Calculated properties

Task: estimate the SCAN result for NbRuSi (space group #189) (remark: doubtful: it includes the strain energy of another functional's geometry).
Answer: formation energy -0.71 eV/atom

Task: estimate the HSE06 hybrid DFT result for AlGaTeSSe (space group #7) ([100], [010] shear strain component = +2.25%).
Answer: calculated smallest direct gap 2.849 eV